Task: estimate the r2SCAN result for Ta5Mn4Rh (P4/mmm).
Answer: magnetization M 0.08 μB/atom